Relaxed structures from a DFT study of Si on Ga's site near the interface of amorphous SiO2 on amorphous InGaZnO4

They can include metastable forms and reference structures, such as a clean host or a free molecule. Learned potentials proposed many of the starting structures, and made any amorphous part.

A periodic cell (Ga19In20O150Si36Zn20, charge +1), relaxed in HSE06:
245
Lattice="11 0 0 0 11 0 0 0 26.3236" pbc="T T T"
O 6.908 4.392 0.061
O 7.485 10.104 0.135
Si 9.226 10.059 0.105
O 9.74 0.504 0.404
O 6.58 1.677 0.359
O 4.642 3.672 0.547
Zn 0.433 5.797 0.536
O 1.494 7.557 0.484
Zn 9 2.165 0.638
Si 6.267 0.105 0.676
O 2.129 2.546 0.727
O 2.234 10.546 0.783
In 5.399 5.715 0.879
O 9.526 5.989 0.957
O 6.691 7.368 1.067
O 9.83 9.019 1.203
Zn 2.957 3.869 1.999
In 8.613 7.458 1.984
Ga 0.769 8.638 1.982
In 1.885 0.999 2.181
O 9.047 3.201 2.221
O 1.034 4.772 2.202
O 6.194 10.873 2.269
O 4.31 5.346 2.635
Ga 10.691 3.635 2.886
O 2.381 8.303 2.951
O 10.717 7.422 3.093
O 0.7 10.272 3.084
O 5.995 2.844 3.192
Zn 4.997 9.509 3.157
O 3.539 10.829 3.249
O 0.425 2.012 3.287
O 3.109 2.48 3.457
Zn 7.849 2.512 3.536
Zn 3.554 6.931 3.622
O 8.078 8.55 3.692
Ga 5.57 4.532 3.793
O 7.06 5.602 3.906
Zn 0.741 5.948 3.939
Zn 7.491 10.35 3.912
In 4.938 1.259 3.962
Ga 2.229 9.796 4.098
O 5.065 7.98 4.263
O 8.544 0.869 4.358
O 10.349 4.523 4.525
In 10.675 0.631 4.655
In 9.876 8.207 4.838
O 2.385 6.112 4.938
Zn 6.804 7.365 4.917
O 5.826 10.58 4.889
Ga 2.571 2.198 5.228
O 1.78 0.542 5.36
In 8.419 4.961 5.417
O 4.783 4.579 5.455
O 7.328 3.172 5.596
O 2.688 9.02 5.701
O 10.631 9.848 5.718
O 4.304 1.89 5.907
O 8.56 6.968 5.878
Zn 4.871 9.167 6.018
O 0.175 7.04 6.097
O 10.229 1.885 6.34
O 1.9 3.574 6.274
Ga 3.172 5 6.276
Zn 10.915 3.71 6.371
In 8.118 1.405 6.493
Ga 1.893 7.536 6.501
Ga 5.649 3.511 6.753
O 6.196 7.938 6.966
In 1.996 10.49 7.242
O 8.164 10.47 7.211
O 9.477 4.811 7.303
O 3.002 6.394 7.44
Ga 10.022 6.659 7.534
O 6.175 1.798 7.604
Zn 10.035 9.856 7.588
O 4.242 10.154 7.602
Ga 4.513 0.968 7.666
O 6.62 4.903 7.664
O 4.034 3.899 7.909
Ga 7.506 8.877 7.854
O 2.734 1.294 8.102
O 1.587 8.628 8.156
O 9.205 8.168 8.252
Zn 10.452 1.697 8.424
Zn 5.709 6.617 8.412
O 8.549 2.255 8.472
Ga 2.428 3.043 8.469
O 0.317 10.983 8.456
Ga 7.973 4.047 8.636
O 0.596 3.304 8.756
O 0.369 6.197 8.796
Ga 6.75 1.498 9.446
In 2.303 6.994 9.399
O 4.361 7.649 9.505
O 6.855 9.213 9.555
O 4.988 0.744 9.681
Ga 10.794 4.716 9.677
In 4.744 9.631 9.742
O 6.628 3.318 9.927
Zn 4.831 4.101 9.854
O 8.96 4.915 9.94
Zn 0.918 9.656 10.008
O 3.126 3.016 10.26
O 6.303 6.148 10.43
O 3.499 5.563 10.564
O 7.661 0.732 10.824
O 2.852 10.139 10.753
In 8.346 9.694 10.915
O 10.3 10.368 10.858
In 3.145 1.132 11.052
O 1.393 8.003 11.095
Ga 7.938 5.848 11.235
O 0.543 4.982 11.338
Ga 4.782 6.739 11.324
O 9.78 2.506 11.448
Zn 2.375 4.29 11.532
O 8.978 7.288 11.676
In 7.758 2.641 11.849
Ga 10.592 0.896 11.886
O 1.287 1.598 12.02
O 4.757 8.498 12.053
O 5.729 2.482 12.344
In 0.14 6.912 12.365
Zn 10.584 3.836 12.632
O 7.596 4.629 12.571
In 2.701 8.913 12.746
O 7.572 9.49 12.819
O 3.616 1.14 13.104
O 4.572 5.714 13.07
O 9.93 0.034 13.436
O 2.2 6.857 13.388
O 2.468 4.169 13.462
Zn 8.514 7.905 13.546
Ga 5.758 9.198 13.535
Si 5.136 1.543 13.554
O 5.938 0.133 13.686
O 10.239 5.497 13.654
O 10.407 8.38 13.709
Zn 7.915 0.184 13.816
O 1.37 10.126 13.759
In 5.971 4.239 13.9
Si 3.127 5.621 13.902
In 1.92 2.07 14.038
O 8.242 2.09 14.016
O 10.868 2.683 14.162
Si 10.842 9.868 14.165
O 6.668 7.775 14.413
O 4.087 9.212 14.51
O 5.144 2.559 14.779
Si 9.477 2.543 14.992
Si 9.762 5.45 15.199
O 8.662 6.643 15.417
O 9.094 4.022 15.54
O 6.36 5.319 15.526
O 3.43 5.629 15.486
Si 7.017 6.741 15.631
O 10.366 10.015 15.722
O 2.072 1.977 16.012
O 0.039 5.682 16.14
Si 4.059 9.671 16.081
O 9.725 1.536 16.224
O 5.385 10.567 16.294
O 2.749 10.491 16.505
O 7.894 10.771 16.469
Si 9.503 10.998 16.667
Si 3.592 5.108 17.017
O 4.371 3.717 17.074
O 6.664 7.405 17.055
O 4.218 8.423 17.075
Si 2.462 0.959 17.166
Si 6.507 0.174 17.257
O 6.298 1.769 17.407
O 2.094 4.973 17.633
Si 0.573 5.512 17.64
Si 4.945 2.506 17.945
Si 5.263 7.483 17.866
O 3.782 1.389 18.016
O 4.471 6.091 17.961
O 9.912 10.738 18.195
O 1.284 0.839 18.266
O 0.522 6.993 18.298
O 10.599 4.526 18.484
O 6.468 10.522 18.739
Si 10.918 0.662 19.073
O 10.11 2.043 19.277
O 5.709 8.07 19.315
O 5.329 3.068 19.422
O 2.552 8.138 19.59
Si 10.344 3.555 19.746
Si 1.129 7.379 19.728
Si 5.838 9.591 19.89
O 4.315 9.967 20.311
O 3.095 3.948 20.481
O 0.14 8.361 20.547
O 0.214 10.992 20.506
O 1.376 6.022 20.552
O 0.627 3.53 20.713
Si 4.68 3.815 20.675
O 9.086 4.055 20.66
Si 3.299 8.838 20.848
O 5.216 5.335 20.858
Si 1.762 4.572 21.108
O 6.679 9.725 21.255
Si 0.579 9.691 21.372
O 4.031 7.665 21.712
O 2.159 9.578 21.724
O 4.972 2.98 22.027
Si 4.984 6.406 22.038
Si 8.806 3.894 22.239
O 6.46 6.941 22.376
O 7.551 2.932 22.511
O 1.895 4.759 22.704
O 10.813 9.749 22.782
Si 6.727 10.31 22.772
O 6.041 0.769 22.883
O 8.88 7.966 22.852
Si 6.11 2.367 22.978
O 10.138 3.378 22.99
O 8.498 5.335 22.963
O 8.311 10.545 23.061
Si 7.827 6.801 23.171
O 4.351 5.603 23.325
Si 9.39 9.409 23.41
Si 2.894 5.139 23.895
O 6.088 9.314 23.857
O 5.808 2.84 24.504
Si 10.576 3.432 24.546
O 2.357 6.448 24.708
O 0.766 2.375 24.803
O 2.945 3.804 24.828
O 7.52 6.796 24.779
O 9.533 9.347 25.017
O 3.061 1.029 25.091
O 10.873 4.931 25.129
O 2.973 9.159 25.121
O 9.165 3.13 25.337
Si 2.264 2.44 25.432
In 8.674 5.209 25.625
In 6.19 8.326 25.587
Si 2.753 7.647 25.73
Si 3.242 10.597 25.875
Si 5.928 3.106 26.081
O 4.295 7.27 26.228
O 4.891 10.525 26.316

A periodic cell (Ga19In20O150Si36Zn20, charge +1), relaxed in HSE06:
245
Lattice="11 0 0 0 11 0 0 0 26.3236" pbc="T T T"
Si 9.052 10.099 0.026
O 4.734 10.521 0.015
O 9.627 0.549 0.112
O 6.847 4.407 0.14
O 6.371 1.696 0.421
O 4.542 3.767 0.533
O 1.565 7.537 0.522
Zn 9.059 2.185 0.637
Zn 0.379 5.85 0.607
Si 6.125 0.11 0.66
O 2.123 2.508 0.735
O 2.148 10.448 0.826
In 5.346 5.767 0.888
O 9.476 6.056 1.038
O 6.593 7.447 1.049
O 9.505 9.201 1.261
In 8.502 7.565 1.932
Zn 2.973 3.891 1.993
Ga 1.199 8.691 2.012
In 1.949 1.015 2.211
O 9.085 3.221 2.2
O 1.057 4.762 2.189
O 6.119 10.744 2.241
O 4.356 5.398 2.683
Zn 4.74 9.382 2.838
Ga 10.729 3.623 2.894
O 2.869 8.476 2.887
O 0.072 7.529 3.055
O 0.848 10.239 3.12
O 6.025 2.857 3.163
O 0.426 1.977 3.268
O 3.6 10.957 3.307
O 3.12 2.543 3.463
Zn 7.885 2.505 3.509
O 8.151 8.532 3.729
Ga 5.612 4.532 3.803
Zn 3.744 6.965 3.802
Zn 7.461 10.315 3.83
O 7.076 5.631 3.942
Zn 0.834 5.926 3.936
In 5.037 1.278 4.032
Ga 2.33 9.93 4.214
O 8.579 0.842 4.265
O 5.206 8.168 4.3
O 10.402 4.533 4.512
In 10.676 0.627 4.662
In 10.007 8.186 4.742
O 2.466 6.132 4.946
Zn 6.894 7.397 4.966
O 6.09 10.83 5.106
Ga 2.597 2.228 5.221
O 1.807 0.559 5.385
In 8.455 4.946 5.405
O 4.807 4.582 5.461
O 7.344 3.162 5.563
O 2.72 9.026 5.724
O 10.628 9.845 5.7
O 4.302 1.914 5.928
O 8.686 6.955 5.851
Zn 5.063 9.309 5.994
O 0.248 7.035 6.073
O 10.185 1.876 6.314
O 1.906 3.587 6.271
Ga 3.201 4.993 6.309
In 8.038 1.32 6.409
Zn 10.923 3.683 6.384
Ga 1.941 7.547 6.528
Ga 5.671 3.523 6.76
O 6.277 7.95 6.973
O 9.497 4.794 7.294
In 2.049 10.492 7.283
O 8.209 10.501 7.351
O 3.049 6.402 7.456
Ga 10.05 6.654 7.479
O 6.184 1.83 7.6
Zn 10.081 9.837 7.577
O 4.29 10.167 7.585
Ga 4.542 0.985 7.693
O 6.642 4.91 7.66
O 4.035 3.906 7.917
Ga 7.568 8.869 7.903
O 2.766 1.293 8.143
O 1.615 8.629 8.171
O 9.262 8.151 8.255
Zn 10.421 1.673 8.386
O 8.536 2.238 8.446
Zn 5.723 6.635 8.41
O 0.347 10.987 8.446
Ga 2.433 3.043 8.489
Ga 7.992 4.036 8.624
O 0.596 3.283 8.747
O 0.4 6.179 8.758
Ga 6.822 1.492 9.423
In 2.315 6.987 9.41
O 4.376 7.655 9.509
O 6.881 9.158 9.596
O 5.041 0.736 9.676
Ga 10.803 4.716 9.655
In 4.779 9.632 9.754
O 6.651 3.31 9.927
Zn 4.858 4.102 9.868
O 8.97 4.918 9.927
Zn 0.931 9.658 10.01
O 3.146 3.021 10.271
O 6.295 6.12 10.43
O 3.501 5.567 10.572
O 2.871 10.143 10.747
O 7.681 0.721 10.839
O 10.314 10.37 10.847
In 8.368 9.682 10.939
In 3.154 1.133 11.052
O 1.398 8.005 11.095
Ga 7.94 5.839 11.225
O 0.545 4.985 11.324
Ga 4.786 6.738 11.329
O 9.776 2.513 11.441
Zn 2.377 4.291 11.537
O 8.973 7.285 11.675
In 7.751 2.642 11.847
Ga 10.592 0.905 11.869
O 1.289 1.603 12.012
O 4.76 8.495 12.057
O 5.72 2.489 12.348
In 0.139 6.909 12.358
Zn 10.584 3.837 12.621
O 7.596 4.63 12.572
In 2.699 8.911 12.748
O 7.574 9.478 12.835
O 3.61 1.141 13.108
O 4.567 5.712 13.079
O 9.926 0.036 13.413
O 2.194 6.855 13.387
O 2.46 4.167 13.467
Ga 5.755 9.196 13.542
Si 5.13 1.544 13.556
O 10.235 5.495 13.647
Zn 8.508 7.887 13.555
O 5.931 0.132 13.67
O 10.402 8.379 13.692
Zn 7.91 0.185 13.796
O 1.363 10.127 13.756
In 5.969 4.236 13.901
Si 3.12 5.62 13.906
In 1.91 2.065 14.039
O 8.232 2.086 14.01
Si 10.831 9.869 14.149
O 10.86 2.681 14.155
O 6.652 7.773 14.427
O 4.075 9.21 14.507
O 5.141 2.555 14.785
Si 9.469 2.537 14.984
Si 9.752 5.442 15.189
O 8.651 6.637 15.408
O 9.083 4.016 15.531
O 6.35 5.312 15.533
O 3.41 5.633 15.492
Si 7.005 6.734 15.639
O 10.33 10.008 15.699
O 2.039 1.959 16.015
O 0.026 5.673 16.134
Si 4.044 9.672 16.076
O 9.71 1.527 16.216
O 5.356 10.59 16.274
O 2.726 10.476 16.508
O 7.865 10.776 16.473
Si 9.477 10.989 16.654
Si 3.568 5.113 17.024
O 4.338 3.717 17.082
O 6.661 7.39 17.07
O 4.224 8.429 17.073
Si 6.475 0.184 17.249
Si 2.436 0.943 17.169
O 6.272 1.779 17.412
O 2.07 4.984 17.644
Si 0.54 5.499 17.641
Si 5.254 7.48 17.871
O 3.756 1.382 18.015
Si 4.914 2.505 17.951
O 4.451 6.094 17.964
O 9.895 10.707 18.176
O 1.266 0.813 18.278
O 0.455 6.974 18.309
O 10.57 4.495 18.468
O 6.407 10.523 18.724
Si 10.888 0.631 19.066
O 10.074 2.011 19.253
O 5.684 8.07 19.324
O 5.288 3.059 19.433
O 2.481 8.129 19.589
Si 10.305 3.521 19.725
Si 1.065 7.359 19.737
Si 5.781 9.599 19.882
O 4.25 9.952 20.299
O 3.054 3.934 20.498
O 0.155 10.965 20.506
O 9.045 4.008 20.64
O 1.324 5.997 20.551
O 0.078 8.332 20.569
O 0.585 3.494 20.697
Si 4.642 3.813 20.683
O 5.17 5.338 20.849
Si 3.233 8.829 20.843
Si 1.707 4.545 21.104
O 6.62 9.775 21.241
Si 0.514 9.67 21.384
O 3.956 7.652 21.707
O 2.096 9.565 21.729
O 4.944 3.001 22.046
Si 4.913 6.398 22.034
Si 8.765 3.892 22.222
O 6.371 6.946 22.409
O 7.524 2.919 22.526
O 1.812 4.726 22.704
O 8.796 7.963 22.804
O 10.743 9.734 22.794
Si 6.657 10.335 22.766
O 5.985 0.795 22.925
O 8.433 5.344 22.884
Si 6.075 2.393 23.007
O 10.101 3.427 23.002
Si 7.768 6.785 23.147
O 8.242 10.539 23.073
O 4.272 5.576 23.306
Si 9.309 9.386 23.402
O 5.969 9.326 23.808
Si 2.828 5.092 23.882
O 5.777 2.893 24.53
Si 10.495 3.495 24.566
O 2.288 6.398 24.705
O 2.885 3.747 24.801
O 7.486 6.776 24.768
O 0.656 2.418 24.864
O 9.4 9.254 25.01
O 2.888 0.968 25.087
O 2.867 9.133 25.079
O 10.797 4.985 25.182
O 9.074 3.201 25.341
Si 2.171 2.417 25.436
In 6.159 8.337 25.518
In 8.615 5.245 25.714
Si 2.736 7.611 25.675
Si 3.114 10.549 25.865
Si 5.842 3.146 26.116
O 4.285 7.269 26.131
O 7.315 10.186 26.307

A periodic cell (Ga19In20O150Si36Zn20, net moment 1 μB), relaxed in HSE06:
245
Lattice="11 0 0 0 11 0 0 0 26.3236" pbc="T T T"
O 6.904 4.391 0.06
Si 9.219 10.048 0.103
O 7.482 10.108 0.123
O 6.591 1.677 0.345
O 9.746 0.496 0.362
O 4.636 3.656 0.538
Zn 0.439 5.805 0.538
O 1.487 7.57 0.47
Zn 9.009 2.152 0.634
Si 6.266 0.108 0.669
O 2.115 2.557 0.722
O 2.233 10.566 0.771
In 5.386 5.715 0.889
O 9.539 5.993 0.971
O 6.694 7.36 1.058
O 9.815 9.016 1.209
Zn 2.941 3.88 2.008
In 8.602 7.443 2.017
Ga 0.751 8.639 1.987
In 1.888 1.005 2.184
O 9.046 3.208 2.203
O 1.034 4.781 2.199
O 6.195 10.879 2.261
O 4.29 5.344 2.637
Ga 10.688 3.642 2.879
O 2.37 8.305 2.942
O 10.71 7.429 3.106
Zn 5 9.511 3.145
O 0.696 10.279 3.081
O 5.994 2.859 3.187
O 3.538 10.833 3.242
O 0.419 2.017 3.279
O 3.106 2.487 3.455
Zn 7.849 2.52 3.526
Zn 3.548 6.937 3.617
O 8.072 8.554 3.719
Ga 5.57 4.546 3.792
O 7.062 5.621 3.901
Zn 0.738 5.954 3.942
Zn 7.489 10.357 3.928
In 4.939 1.268 3.958
Ga 2.229 9.797 4.09
O 5.055 7.986 4.261
O 8.546 0.88 4.353
O 10.353 4.526 4.523
In 10.674 0.634 4.654
O 2.38 6.125 4.945
Zn 6.797 7.372 4.929
In 9.873 8.219 4.857
O 5.817 10.589 4.889
Ga 2.568 2.21 5.226
O 1.781 0.554 5.355
In 8.422 4.968 5.41
O 4.783 4.592 5.457
O 7.318 3.182 5.607
O 2.682 9.026 5.7
O 10.661 9.853 5.738
O 4.301 1.902 5.909
O 8.565 6.972 5.913
Zn 4.86 9.172 6.007
O 0.172 7.042 6.113
O 10.227 1.887 6.346
O 1.899 3.581 6.284
Ga 3.17 5.008 6.275
Zn 10.91 3.714 6.365
In 8.111 1.407 6.488
Ga 1.892 7.54 6.502
Ga 5.649 3.514 6.749
O 6.182 7.936 6.961
In 1.977 10.497 7.231
O 8.161 10.465 7.197
O 9.47 4.806 7.319
O 3.002 6.398 7.446
Ga 10.006 6.665 7.541
O 6.17 1.794 7.61
Zn 10.027 9.862 7.595
O 4.237 10.158 7.599
Ga 4.506 0.973 7.657
O 6.607 4.902 7.686
Ga 7.501 8.871 7.839
O 4.032 3.9 7.916
O 2.73 1.292 8.112
O 1.597 8.634 8.171
O 9.198 8.177 8.283
Zn 10.45 1.702 8.42
Zn 5.697 6.612 8.401
O 8.542 2.247 8.48
Ga 2.425 3.045 8.469
O 0.312 10.986 8.47
Ga 7.978 4.046 8.63
O 0.596 3.302 8.77
O 0.356 6.207 8.813
Ga 6.752 1.492 9.444
In 2.301 6.987 9.401
O 4.362 7.643 9.514
O 6.843 9.219 9.54
O 4.985 0.745 9.691
Ga 10.792 4.716 9.678
In 4.734 9.632 9.716
Zn 4.833 4.1 9.841
O 6.63 3.312 9.94
O 8.959 4.892 9.96
Zn 0.925 9.647 9.996
O 3.127 3.014 10.266
O 6.31 6.149 10.445
O 3.5 5.561 10.575
O 7.662 0.729 10.833
O 2.855 10.132 10.765
In 8.349 9.684 10.879
O 10.307 10.347 10.871
In 3.156 1.127 11.048
O 1.396 7.997 11.106
Ga 7.941 5.841 11.24
O 0.544 4.974 11.346
Ga 4.785 6.738 11.323
O 9.787 2.491 11.46
Zn 2.378 4.285 11.535
O 8.992 7.274 11.682
In 7.762 2.654 11.829
Ga 10.602 0.881 11.882
O 1.295 1.584 12.03
O 4.756 8.485 12.07
O 5.741 2.482 12.365
In 0.141 6.902 12.364
Zn 10.591 3.824 12.635
O 7.603 4.628 12.587
In 2.702 8.906 12.736
O 7.569 9.482 12.79
O 3.626 1.135 13.11
O 4.575 5.706 13.083
O 9.943 0.027 13.443
O 2.199 6.85 13.4
O 2.471 4.161 13.471
Zn 8.517 7.911 13.532
Ga 5.764 9.193 13.532
Si 5.143 1.537 13.566
O 5.947 0.127 13.696
Zn 7.926 0.189 13.743
O 10.242 5.484 13.661
O 10.408 8.369 13.719
O 1.379 10.11 13.778
In 5.972 4.23 13.9
Si 3.129 5.615 13.907
In 1.927 2.061 14.038
O 8.249 2.083 14.016
O 10.877 2.677 14.175
Si 10.848 9.857 14.172
O 6.694 7.786 14.427
O 4.098 9.208 14.518
O 5.146 2.55 14.795
Si 9.482 2.53 14.994
Si 9.767 5.436 15.203
O 8.673 6.628 15.439
O 6.36 5.323 15.525
O 3.428 5.627 15.495
O 9.1 4.008 15.552
Si 7.031 6.737 15.636
O 10.368 10.002 15.729
O 2.079 1.968 16.016
O 0.051 5.667 16.138
Si 4.07 9.667 16.084
O 9.726 1.523 16.23
O 5.389 10.57 16.306
O 2.758 10.483 16.516
O 7.901 10.754 16.504
Si 9.507 10.985 16.672
Si 3.599 5.108 17.022
O 4.378 3.718 17.08
O 6.675 7.396 17.064
O 4.23 8.42 17.081
Si 2.474 0.953 17.168
Si 6.513 0.173 17.268
O 6.31 1.771 17.413
O 2.103 4.973 17.646
Si 0.58 5.506 17.639
Si 4.955 2.506 17.946
Si 5.273 7.48 17.87
O 3.793 1.388 18.018
O 4.478 6.089 17.968
O 9.934 10.723 18.198
O 1.304 0.831 18.278
O 0.519 6.99 18.294
O 10.607 4.519 18.481
O 6.46 10.53 18.753
Si 10.933 0.651 19.074
O 10.125 2.033 19.269
O 5.716 8.07 19.32
O 5.336 3.068 19.423
O 2.547 8.139 19.586
Si 10.351 3.544 19.739
Si 1.126 7.376 19.723
Si 5.838 9.59 19.898
O 4.311 9.961 20.316
O 3.099 3.947 20.477
O 1.375 6.017 20.541
O 0.138 8.356 20.546
O 0.22 10.987 20.512
O 9.086 4.032 20.642
O 0.632 3.525 20.71
Si 4.684 3.812 20.677
Si 3.296 8.83 20.848
O 5.221 5.331 20.86
Si 1.766 4.57 21.104
O 6.68 9.727 21.258
Si 0.577 9.683 21.377
O 4.025 7.654 21.705
O 2.156 9.567 21.727
O 4.97 2.971 22.025
Si 4.986 6.402 22.041
Si 8.804 3.89 22.224
O 6.456 6.948 22.373
O 7.549 2.927 22.496
O 1.898 4.765 22.696
O 8.877 7.968 22.835
O 10.812 9.742 22.785
Si 6.73 10.309 22.778
O 6.044 0.768 22.886
O 8.496 5.342 22.907
Si 6.111 2.366 22.979
O 10.134 3.382 22.982
O 8.316 10.545 23.062
Si 7.83 6.796 23.16
O 4.352 5.6 23.323
Si 9.386 9.401 23.413
Si 2.888 5.153 23.895
O 6.092 9.308 23.855
O 5.813 2.848 24.497
Si 10.572 3.443 24.54
O 2.351 6.475 24.68
O 0.767 2.389 24.786
O 2.936 3.823 24.83
O 7.533 6.78 24.765
O 9.525 9.322 25.017
O 3.058 1.046 25.078
O 10.87 4.942 25.118
O 2.97 9.177 25.11
O 9.167 3.135 25.333
Si 2.259 2.453 25.431
In 6.193 8.315 25.588
In 8.673 5.209 25.658
Si 2.747 7.664 25.722
Si 3.241 10.614 25.868
Si 5.928 3.105 26.081
O 4.285 7.274 26.217
O 4.888 10.545 26.301
